## fluorite-type nickel disilicide
r2SCAN meta-GGA results
density: 4.89 g/cm3
signed distance to the hull of all other phases (positive above): -29 meV/atom
atomisation energy per atom: 5.01 eV/atom
total density of states (TDOS) at EF: 0.27 per eV per atom
experimental value: density = 4.83 g/cm³

## In₂Cu₂SiS₆ in No. 5
r2SCAN meta-GGA results
net magnetization: 0.00 Bohr magnetons per atom